Calculated properties

Formula  System  Theory  Ge-N distance (bond to the leaving group) [Å]  Magnitude of the imaginary frequency [cm-1]
third transition state in the aqueous cleavage of the Ge-N bond of Ge(OH)3-NHGe(OH)3 (a cluster model of the oxidised surface of a nitride of Ge) by F⁻  3 further explicit waters, etchant at 1 mol/L, associative path; at this point: H transfer  B3LYP-D4/C-PCM  2.125  431